We ran LAK on r2SCAN geometries on a Zn atom (bonded to 5 O; 3.00 Å from the defect) at an O vacancy holding one H (charge -1; as H on metal; the missing O was bonded to 1 In and 3 Zn; nearest metals In at 1.4 Å, Zn at 2.2 Å, Zn at 2.4 Å, Zn at 3.0 Å and In at 3.2 Å) in amorphous form of InGaZnO4 (remark: such values missed their lab check; a learned potential made the glass; metals trap two of the electrons, and in HSE06 such forms are almost never as stable as charge +1; includes a lasting rearrangement of the glass) and found that its ⁶⁷Zn quadrupole coupling constant (C_Q) is 36.5 MHz. When a Zn atom (bonded to 4 O; 2.64 Å from the defect) at interstitial H (charge -1; as a hydroxyl; nearest metals Zn at 2.4 Å, In at 2.6 Å, Zn at 2.6 Å, In at 2.7 Å and Zn at 2.9 Å) in amorphous In-Ga-Zn-O (In:Ga:Zn = 5:1:3) is calculated with DFT-r2SCAN (remark: such values missed their lab check; a learned potential made the glass; it may ionize in a larger cell; metals trap two of the electrons, and in HSE06 such forms are almost never as stable as charge +1; includes a lasting rearrangement of the glass), the ⁶⁷Zn quadrupole coupling constant (C_Q) is 15.6 MHz and the ηQ is 0.13. When a Zn atom (bonded to 4 O at 1.87 to 2.35 Å) in amorphous In-Ga-Zn oxide (In:Ga:Zn = 2:2:1) (defect-free, quenched sample 2) is calculated with HSE06 on r2SCAN geometries (remark: such values missed their lab check; a learned potential made the glass; the sign means little, as η is near 1), the ⁶⁷Zn quadrupole coupling constant (C_Q) is 34.3 MHz. We ran DFT-r2SCAN on a Zn atom (bonded to 4 O at 1.88 to 1.99 Å) in amorphous ternary oxide containing gallium and zinc in a mole ratio of 1 to 2 (quenched sample no. 2, free of defects) (remark: such values missed their lab check; a learned potential made the glass) and found that its ⁶⁷Zn quadrupole coupling constant (C_Q) is 26.9 MHz and its ηQ is 0.67. When a Zn atom (bonded to 4 O; 2.33 Å from the defect) at interstitial H (charge +1; as a hydroxyl; nearest metals Zn at 2.3 Å, In at 2.3 Å, Zn at 2.4 Å, Ga at 2.7 Å and Zn at 3.0 Å) in amorphous In-Ga-Zn-O (In:Ga:Zn = 2:1:3) is calculated with DFT-r2SCAN (remark: such values missed their lab check; a learned potential made the glass), the ⁶⁷Zn quadrupole coupling constant (C_Q) is -13.9 MHz and the ηQ is 0.65. We ran HSE06 on r2SCAN geometries on a Zn atom (bonded to 4 O; 3.53 Å from the defect) at interstitial H (charge -1; as H on metal; nearest metals Zn at 1.6 Å, Zn at 2.7 Å, Zn at 2.8 Å, Zn at 3.0 Å and Zn at 3.2 Å) in amorphous ternary oxide containing gallium and zinc in a mole ratio of 1 to 5 (remark: such values missed their lab check; a learned potential made the glass; usually not the lowest form at this charge; includes a lasting rearrangement of the glass) and found that its ⁶⁷Zn quadrupole coupling constant (C_Q) is 17.6 MHz. When a Zn atom (bonded to 4 O; 3.77 Å from the defect) at interstitial H (charge -1; as H on metal; nearest metals In at 1.7 Å, In at 2.0 Å, Ga at 2.6 Å, Ga at 2.7 Å and Ga at 3.5 Å) in amorphous In-Ga-Zn oxide (In:Ga:Zn = 3:2:1) is calculated with LAK on r2SCAN geometries (remark: such values missed their lab check; a learned potential made the glass; usually not the lowest form at this charge), the ⁶⁷Zn quadrupole coupling constant (C_Q) is 24.0 MHz. We ran LAK on r2SCAN geometries on a Zn atom (neighbours O at 1.89, 1.91, 2.16 and 2.36 Å; H at 1.88 Å; nearest metal In at 3.17 Å; 1.86 Å from the defect) at an O vacancy holding one H (charge +1; as H on metal; the missing O was bonded to 1 In and 3 Zn; nearest metals Zn at 1.9 Å, In at 1.9 Å, Zn at 2.1 Å, Zn at 2.6 Å and Zn at 3.3 Å) in amorphous ternary oxide containing indium and zinc in a mole ratio of 1 to 1 (remark: such values missed their lab check; a learned potential made the glass) and found that its ⁶⁷Zn quadrupole coupling constant (C_Q) is -31.9 MHz and its ηQ is 0.48. When a Zn atom (bonded to 4 O; 3.62 Å from the defect) at interstitial H (charge -1; as H on metal; nearest metals Ga at 1.6 Å, Zn at 2.1 Å, In at 2.7 Å, Zn at 3.2 Å and Ga at 3.3 Å) in amorphous In-Ga-Zn-O (In:Ga:Zn = 1:3:6) is calculated with DFT-r2SCAN (remark: such values missed their lab check; a learned potential made the glass; usually not the lowest form at this charge; includes a lasting rearrangement of the glass), the ⁶⁷Zn quadrupole coupling constant (C_Q) is 32.9 MHz and the ηQ is 0.84. When a Zn atom (bonded to 4 O at 1.94 to 2.05 Å) in amorphous In-Ga-Zn-O (In:Ga:Zn = 2:1:1) (quenched sample no. 3, free of defects) is calculated with r2SCAN with semicore states (remark: such values missed their lab check; a learned potential made the glass), the ⁶⁷Zn quadrupole coupling constant (C_Q) is 22.2 MHz. When a Zn atom (bonded to 4 O; 3.82 Å from the defect) at an O vacancy holding one H (charge -1; as H on metal; the missing O was bonded to 2 Ga and 2 Zn; nearest metals Ga at 1.3 Å, Zn at 1.8 Å, Zn at 2.1 Å, Zn at 3.2 Å and Zn at 3.4 Å) in amorphous ternary oxide containing gallium and zinc in a mole ratio of 1 to 1 is calculated with HSE06 on r2SCAN geometries (remark: such values missed their lab check; a learned potential made the glass; metals trap two of the electrons, and in HSE06 such forms are almost never as stable as charge +1; the sign means little, as η is near 1), the ⁶⁷Zn quadrupole coupling constant (C_Q) is 11.2 MHz. When a Zn atom (bonded to 5 O; 3.76 Å from the defect) at an O vacancy holding one H (charge -1; as H on metal; the missing O was bonded to 2 In and 2 Zn; nearest metals In at 1.3 Å, In at 1.7 Å, In at 2.8 Å, Zn at 3.8 Å and Ga at 3.8 Å) in amorphous In-Ga-Zn oxide (In:Ga:Zn = 3:1:2) is calculated with HSE06 on r2SCAN geometries (remark: such values missed their lab check; a learned potential made the glass; metals trap two of the electrons, and in HSE06 such forms are almost never as stable as charge +1), the ⁶⁷Zn quadrupole coupling constant (C_Q) is 9.5 MHz. We ran DFT-r2SCAN on a Zn atom (bonded to 4 O; 3.69 Å from the defect) at an O vacancy holding two H (charge +2; as one H on metal and a hydroxyl; the missing O was bonded to 1 Ga and 2 Zn; nearest metals Ga at 1.8 Å, Zn at 1.9 Å, Zn at 2.9 Å, Ga at 3.3 Å and Zn at 3.4 Å) in amorphous In-Ga-Zn-O (In:Ga:Zn = 1:1:4) (remark: such values missed their lab check; a learned potential made the glass; the sign means little, as η is near 1) and found that its ⁶⁷Zn quadrupole coupling constant (C_Q) is 17.7 MHz and its ηQ is 0.92. We ran HSE06 on r2SCAN geometries on a Zn atom (bonded to 6 O; 2.67 Å from the defect) at an O vacancy holding two H (charge +2; as one H on metal and a hydroxyl; the missing O was bonded to 3 In and 1 Ga; nearest metals Ga at 1.8 Å, In at 2.3 Å, In at 2.5 Å, In at 2.5 Å and Ga at 3.6 Å) in amorphous In-Ga-Zn-O (In:Ga:Zn = 2:1:2) (remark: such values missed their lab check; a learned potential made the glass) and found that its ⁶⁷Zn quadrupole coupling constant (C_Q) is 15.7 MHz. We ran DFT-r2SCAN on a Zn atom (bonded to 5 O at 1.96 to 2.34 Å) in amorphous ternary oxide containing indium and zinc in a mole ratio of 1 to 2 (quenched sample no. 2, free of defects) (remark: such values missed their lab check; a learned potential made the glass) and found that its ⁶⁷Zn quadrupole coupling constant (C_Q) is -18.0 MHz and its ηQ is 0.53. When a Zn atom (bonded to 4 O; 3.46 Å from the defect) at an O vacancy holding one H (charge -1; as H on metal; the missing O was bonded to 2 Ga and 1 Zn; nearest metals Zn at 1.2 Å, Ga at 1.8 Å, Ga at 2.2 Å, Zn at 3.1 Å and Zn at 3.6 Å) in amorphous In-Ga-Zn-O (In:Ga:Zn = 1:3:2) is calculated with LAK on r2SCAN geometries (remark: such values missed their lab check; a learned potential made the glass; metals trap two of the electrons, and in HSE06 such forms are almost never as stable as charge +1; includes a lasting rearrangement of the glass), the ⁶⁷Zn quadrupole coupling constant (C_Q) is -19.5 MHz. We ran HSE06 on r2SCAN geometries on a Zn atom (bonded to 4 O; 2.69 Å from the defect) (the higher in coupling of 2 such) at an O vacancy holding one H (charge +1; as H on metal; the missing O was bonded to 2 In and 1 Zn; nearest metals Zn at 1.8 Å, In at 2.1 Å, Zn at 2.7 Å, In at 2.7 Å and Zn at 2.9 Å) in amorphous ternary oxide containing indium and zinc in a mole ratio of 1 to 3 (remark: such values missed their lab check; a learned potential made the glass; includes a lasting rearrangement of the glass) and found that its ⁶⁷Zn quadrupole coupling constant (C_Q) is 16.1 MHz. When a Zn atom (bonded to 4 O; 2.89 Å from the defect) at an O vacancy (charge +2; the missing O was bonded to 1 In and 3 Zn; nearest metals Zn at 1.8 Å, Zn at 2.4 Å, Zn at 2.5 Å, Zn at 2.9 Å and In at 3.2 Å) in amorphous In-Ga-Zn-O (In:Ga:Zn = 5:1:6) is calculated with DFT-r2SCAN (remark: such values missed their lab check; a learned potential made the glass), the ⁶⁷Zn quadrupole coupling constant (C_Q) is -8.6 MHz and the ηQ is 0.29. When a Zn atom (bonded to 4 O at 1.87 to 2.06 Å) in amorphous ternary oxide containing indium and zinc in a mole ratio of 2 to 1 (quenched sample no. 1, free of defects) is calculated with LAK on r2SCAN geometries (remark: such values missed their lab check; a learned potential made the glass), the ⁶⁷Zn quadrupole coupling constant (C_Q) is -26.8 MHz. When a Zn atom (bonded to 4 O; 3.44 Å from the defect) at an O vacancy holding one H (charge +1; as H on metal; the missing O was bonded to 4 Zn; nearest metals Zn at 2.0 Å, Zn at 2.1 Å, Zn at 2.2 Å, Zn at 2.6 Å and Zn at 3.6 Å) in amorphous ternary oxide containing indium and zinc in a mole ratio of 1 to 5 is calculated with HSE06 on r2SCAN geometries (remark: such values missed their lab check; a learned potential made the glass; includes a lasting rearrangement of the glass), the ⁶⁷Zn quadrupole coupling constant (C_Q) is 48.3 MHz. We ran LAK on r2SCAN geometries on a Zn atom (bonded to 4 O; 2.56 Å from the defect) at an O vacancy holding two H (charge +2; as one H on metal and a hydroxyl; the missing O was bonded to 1 In, 1 Ga and 2 Zn; nearest metals In at 2.0 Å, Zn at 2.2 Å, Zn at 2.4 Å, Ga at 2.6 Å and Zn at 3.5 Å) in amorphous In-Ga-Zn-O (In:Ga:Zn = 1:1:2) (remark: such values missed their lab check; a learned potential made the glass; includes a lasting rearrangement of the glass) and found that its ⁶⁷Zn quadrupole coupling constant (C_Q) is -19.7 MHz. When a Zn atom (bonded to 4 O; 3.98 Å from the defect) at an O vacancy holding one H (charge +1; as H on metal; the missing O was bonded to 2 Ga and 2 Zn; nearest metals Ga at 1.8 Å, Zn at 2.1 Å, Ga at 2.4 Å, Zn at 2.6 Å and Ga at 3.4 Å) in amorphous Ga-Zn oxide (Ga:Zn = 2:1) is calculated with LAK on r2SCAN geometries (remark: such values missed their lab check; a learned potential made the glass), the ⁶⁷Zn quadrupole coupling constant (C_Q) is -7.4 MHz. When a Zn atom (bonded to 3 O at 1.80 to 1.97 Å) in amorphous In-Ga-Zn-O (In:Ga:Zn = 4:2:3) (quenched sample no. 1, free of defects) is calculated with LAK on r2SCAN geometries (remark: such values missed their lab check; a learned potential made the glass), the ⁶⁷Zn quadrupole coupling constant (C_Q) is 52.1 MHz.